W2Re3Co3B4 in Pm; r2SCAN; calculated density 15.12 g/cc; E_compound − E_competing phases 162 meV atom⁻¹; cohesive energy 6.61 eV/atom; density of states at the Fermi energy 0.55 per eV per atom
double perovskite Ba2CaTeO6; r2SCAN; calculated density 6.01 g/cc; E_compound − E_competing phases -93 meV atom⁻¹; cohesive energy 5.18 eV/atom [experiment: density = 6.04 g/cm³ (perovskite-type, X-ray density)]